compound; symmetry; case; method; density of states within about 0.2 eV of the Fermi level [states/eV per atom]; mean Fermi velocity [10⁵ m/s]; shear modulus (Hill average) [GPa]; Young's modulus (Hill average) [GPa]; elastic constant C11 [GPa]; elastic constant C12 [GPa]; observed
ZrN; Fm-3m, cubic; constrained to the TiN lattice; DFT (PBEsol); 0.253; 12.36; 257.5; 685.2; 1521; 249.7; "unstrained ZrN (NaCl type, Fm-3m): shear modulus = 159 GPa; unstrained ZrN (fcc, Fm-3m): Young's modulus = 510 GPa"